## CdNaSb (space group Pnma, No. 62), (100) biaxial strain, ε = +1.2%
r2SCAN results
longest distance from Cd to its first shell of neighbours: 2.978 Å
strain normal to the (100) plane: -0.764 %